We ran HSE06+D3 on 1T-HfSe2 (space group P-3m1) (+4.5% uniaxial strain along [1-100]) and found that its mean transverse normal strain is -0.714 %. When rhombohedral AgRuF$_6$ (space group R$\bar{3}$) (+2.4% uniaxial strain along [0001]) is calculated with HSE06 (remark: doubtful: the cell may not be fully relaxed), the mean transverse normal strain is -1.127 %. When tetragonal Al$_9$NiRu$_2$Ti$_4$ (space group P4mm) (+2% uniaxial strain along [001]) is calculated with r2SCAN, the mean transverse normal strain is -0.674 %. When tetragonal Co$_6$SiSb (space group P4/mmm) (-2.25% uniaxial strain along [001]) is calculated with PBEsol, the mean transverse normal strain is 0.918 %. We ran r2SCAN on tetragonal InPd$_5$Zr$_4$ (space group P4/mmm) (+2% uniaxial strain along [110]) and found that its mean transverse normal strain is -0.824 %. We ran r2SCAN on rhombohedral NiBa$_3$O$_4$ (space group R$\bar{3}$c) (+1% uniaxial strain along [0001]) and found that its mean transverse normal strain is -0.233 %. When PtTl2F6 (space group P-3m1) (-1.5% uniaxial strain along [1-100]) is calculated with r2SCAN, the mean transverse normal strain is 0.612 %. When PbSrPBr (space group R3m) (+1% uniaxial strain along [1-100]) is calculated with r²SCAN+rVV10, the mean transverse normal strain is -0.310 %. We ran r2SCAN on rhombohedral NiLaO$_3$ (space group R$\bar{3}$c) (+2.4% uniaxial strain along [1-100]) and found that its mean transverse normal strain is -0.818 %. We ran PBEsol on trigonal RhLiCs$_2$F$_6$ (space group P$\bar{3}$m1) (-1% uniaxial strain along [11-20]) and found that its mean transverse normal strain is 0.263 %. When trigonal Ga$_2$CdAu$_2$La (space group P$\bar{3}$m1) (+1.5% uniaxial strain along [0001]) is calculated with r2SCAN, the mean transverse normal strain is -0.362 %. When tetragonal Li$_5$HCl$_4$ (space group I4/mmm) (+2% uniaxial strain along [110]) is calculated with HSE06, the mean transverse normal strain is -0.586 %.